ordered Hg0.2Zn0.8S0.6Te0.4 [#8], (010) slab, 8.1 Å thin film / HSE06 hybrid DFT / calculated lowest direct bandgap: 2.623 eV
Ni5Cr [#123] / HSE12 / electronic DOS in a window of about ±0.2 eV centered on the Fermi energy: 0.323 states/eV per atom / spin polarization near the Fermi level: -36.06 % / maximum local spin moment: 3.002 μ_B
SnZrHfN [#187], neutral zirconium-on-hafnium antisite defect (Zr_Hf), 32 atoms per supercell / rev-vdW-DF2 / electronic DOS in a window of about ±0.4 eV centered on the Fermi energy: 0.441 states/eV per atom
Ga4Al2AsSb5 [P1], neutral Sb vacancy (site 5 of 5), 36-atom cell / HSE06 hybrid DFT / calculated gap between the highest occupied and lowest unoccupied levels: 0.000 eV
AlMo [#227] / HSEsol / calculated energy band gap: 0.00 eV
BiOsSe [#14], (010) slab, 12.8 Å thin film / TPSS / calculated lowest direct bandgap: 0.378 eV
TaMo3Se8 [P-6m2], Te substituting for Se (site 4 of 4), 1 in 24 / r2SCAN+D3(BJ) / a-axis length: 3.350 Å / cell length c: 26.03 Å / avg. dopant–NN distance (3 neighbors): 2.706 Å / relative change in volume per atom: 1.035 %
Ni2PtZr2 [#127] / DFT-LDA (remark: doubtful: it includes the strain energy of another functional's geometry) / formation energy per atom: -0.74 eV per atom
CsGeO6I [#149], neutral oxygen vacancy (V_O), supercell size: 27 atoms, reference: pure elements / DFT (PBEsol) / E_form: 1.42 eV
PtGeTe [#29], neutral platinum-on-germanium antisite defect (Pt_Ge), supercell size: 24 atoms, reference: pure elements / r2SCAN meta-GGA / E_form: 2.11 eV
Zn3BeSe4 [#215], sulfur incorporated on the selenium sublattice (S_Se), 1 out of 16 / r2SCAN meta-GGA / substitution energy: -0.31 eV
PdPt2Ca4 [#166] / r2SCAN meta-GGA / average volume per atom: 23.9 Å³/atom
Hf3ZrPt4Ga2Bi2 [C2] / DFT (PBEsol) / harmonic average of the effective mass of holes over crystal directions: 0.398 m_e / enthalpy of mixing ΔH_mix from the I-42d end members Zr2Pt2GaBi and Hf2Pt2GaBi: -0.440 meV/atom
Ag3Au2, (0001)-oriented film, approx. thickness: 12 Å, orientation: {111} (parent cubic basis), substitution: Cu for outermost Ag / DFT (PBEsol) (remark: doubtful) / E_vac − EF: 4.62 eV
PtNi3Al4 [I4/mmm], Cd substituting for Al, 1 in 16 / vdW-DF2 / electronic DOS in a window of about ±0.4 eV centered on the Fermi energy: 0.437 states/eV per atom
Cd3SbClI2 [Pm], Te substituting for I (2-fold site), 1 in 8 / HSE06 hybrid DFT / calculated largest Eg near the Fermi energy: 1.033 eV / calculated gap between the highest occupied and lowest unoccupied levels: 0.000 eV
cobalt phosphosulfide (CoPS) [#31], neutral cobalt-on-sulfur antisite defect (Co_S), 24 atoms per supercell / AM05 / total spin magnetic moment of the cell: 1 μ_B / maximum local spin moment: 1.161 μ_B
aluminum vanadate (AlVO4) [#63], (110) slab, 13.6 Å thin film / WC / E_vac − E_CBM: 6.41 eV
SnIrY [#62], (001) slab, 8.0 Å thin film / HSE12s / E_vac − EF: 3.43 eV
B2 neptunium monotelluride / MVS / net spin moment: 2.35 Bohr magnetons per atom
BaLaNi2As2 [P-3m1], (11-20) surface, 8.2 Å film / DFT (PBEsol) / E_vac − EF: 3.40 eV
Co2FeScSb2 [#31], rhodium incorporated on the cobalt sublattice (Rh_Co) (next to 1 Fe, 4 Sb and 3 Sc), 1 out of 8 / DFT (PBEsol) / substitution energy: -0.49 eV
RhNbTaTi [#216] / DFT (PBEsol) / softest optical mode frequency at q = 0 (negative if unstable): 170.5 cm^-1
dysprosium monoselenide (DySe) [#225], (001) slab, 11.5 Å thin film / r2SCAN meta-GGA / electronic DOS in a window of about ±0.2 eV centered on the Fermi energy: 2.196 states/eV per atom / spin polarization near the Fermi level: -88.63 % / maximum local spin moment: 4.453 μ_B